{"formula": "ScCu2InO4", "sg": "P-3m1", "xc": "HSE03", "computed band-gap energy [eV]": 2.06}
{"formula": "Ni2Cu5", "sg": "C2/m", "xc": "r2SCAN", "computed band-gap energy [eV]": 0.00}
{"formula": "AgCu", "sg": "P3m1", "case": "-1.5% biaxial strain in the (11-20) plane", "xc": "r2SCAN", "computed band-gap energy [eV]": 0.00}
{"formula": "Zr3TiO8", "sg": "R-3m", "xc": "PBEsol", "computed band-gap energy [eV]": 2.00}
{"formula": "WS3", "sg": "Pm-3m", "case": "+2.4% biaxial strain in the (111) plane, other dimensions held", "xc": "PBE0", "computed band-gap energy [eV]": 0.00}
{"formula": "MnZrO3", "sg": "R-3, #148", "xc": "rev-vdW-DF2+U", "computed band-gap energy [eV]": 3.49}
{"formula": "ZrGeO4", "sg": "P-4m2, #115", "xc": "GW (G₀W₀@LDA)", "computed band-gap energy [eV]": 2.23}
{"formula": "KNO3", "sg": "R3m, #160", "xc": "LAK", "remark": "doubtful: it relaxed to a cell whose proportions differ from the given one's by over 8%", "computed band-gap energy [eV]": 3.58}
{"formula": "MoWSSe3", "sg": "P3m1, #156", "case": "+1.5% strain applied along the [0001] axis", "xc": "rev-vdW-DF2", "computed band-gap energy [eV]": 0.85}
{"formula": "Zn2GeTe3", "sg": "P3m1", "xc": "PBE+D2", "computed band-gap energy [eV]": 0.78}
{"formula": "CdPbSSe", "sg": "R3m, #160", "case": "(11-20)-plane biaxial strain: +1.5%", "xc": "PBEsol", "computed band-gap energy [eV]": 0.46}
{"formula": "Ag4Ga7Al", "sg": "Amm2", "xc": "LDA", "computed band-gap energy [eV]": 0.00}
{"formula": "LuBiSc2O6", "sg": "R32", "case": "on the lattice of TiBiSc2O6", "xc": "PBE", "computed band-gap energy [eV]": 1.92}
{"formula": "W2HfS4Se2", "sg": "Cm, #8", "xc": "PBE+D3(BJ)", "computed band-gap energy [eV]": 0.16}
{"formula": "CsHgF3", "sg": "Pm-3m, #221", "case": "using the CsPbF3 cell parameters", "xc": "LDA", "computed band-gap energy [eV]": 0.36}
{"formula": "carobbiite (KF)", "xc": "HSE06@PBE", "computed band-gap energy [eV]": 8.44, "observed": "band gap = 11.0 eV"}